When the [TiO(C6H4O2)(OH)2]²⁻ anion in water (square pyramidal, singlet, ligand bound by 2 phenolic O; ligand, in any protonation state: catecholate) is calculated with B3LYP-D4/C-PCM with 12 explicit outer waters, the mean bond length from Ti to the ligand's phenolic O is 2.044 Å, the mean bond length ⟨Ti–O_oxo⟩ is 1.714 Å, the Ti–O(H) bond length (avg.) is 1.917 Å, the number of solute–outer water hydrogen bonds with the solute as donor is 2 and the number of H-bonds accepted from outer-shell waters is 7.